Computed values

Within r2SCAN, Au4BaPd2 in I4/mmm is found to have a DOS near E_F (about ±0.2 eV) of 0.341 states/eV per atom.

The (110) face of Ag4Ca5Zn in P4/mmm (t_film = 5.2 Å) was studied in r2SCAN (remark: doubtful), where its DOS near E_F (about ±0.2 eV) equals 0.794 states/eV per atom.

Within PBEsol, the (11-20) face of C2SbSiTi4 in P-6m2 (t_film = 6.2 Å) is found to have a DOS near E_F (about ±0.2 eV) of 0.647 states/eV per atom.

Within r2SCAN, the (110) face of NiRu2Sc3 in P4/mmm (t_film = 9.0 Å) is found to have a DOS near E_F (about ±0.2 eV) of 0.730 states/eV per atom.

Within r2SCAN, the (110) surface of V2CoPd in P4/mmm (5.5 Å film) is found to have a DOS near E_F (about ±0.2 eV) of 1.055 states/eV per atom.

Within HSEsol, the (11-20) face of C2Hf4InSb in P-6m2 (t_film = 8.3 Å) (remark: doubtful) is found to have a DOS near E_F (about ±0.2 eV) of 0.392 states/eV per atom.

Within LDA, the (100) face of HfNNb2 in P4/nmm (t_film = 9.7 Å) is found to have a DOS near E_F (about ±0.2 eV) of 0.888 states/eV per atom.

Within HSE06, the (100) face of CeFe2P2 in I4/mmm (t_film = 3.8 Å) (remark: doubtful) is found to have a DOS near E_F (about ±0.2 eV) of 0.350 states/eV per atom.

Within r2SCAN, the (110) surface of ZrNi2Sn in Fm-3m (8.8 Å film) is found to have a DOS near E_F (about ±0.2 eV) of 0.735 states/eV per atom.

Ga2LaNi2Sc in P-3m1 was studied in SOGGA, where its DOS near E_F (about ±0.2 eV) equals 0.894 states/eV per atom.

Within LDA, Ni2PtZn3Zr3 in P-62m is found to have a DOS near E_F (about ±0.2 eV) of 0.744 states/eV per atom.

Within LDA, the (001) face of Te (tellurium) in Pm-3m (t_film = 9.5 Å) (remark: doubtful) is found to have a DOS near E_F (about ±0.2 eV) of 0.717 states/eV per atom.

The (100) face of CuIn4Pd in I422 (t_film = 9.9 Å) was studied in r2SCAN (remark: doubtful), where its DOS near E_F (about ±0.2 eV) equals 0.404 states/eV per atom.

The (001) face of CaGa4Ir in Pmma (t_film = 6.9 Å) was studied in r2SCAN+SOC, where its DOS near E_F (about ±0.2 eV) equals 0.718 states/eV per atom.

Within PBEsol, the (100) face of IO5Sr2 in C2 (t_film = 4.5 Å) is found to have a DOS near E_F (about ±0.2 eV) of 0.340 states/eV per atom.

IrPdTe3 in Cmc21 was studied in PBEsol, where its DOS near E_F (about ±0.2 eV) equals 0.572 states/eV per atom.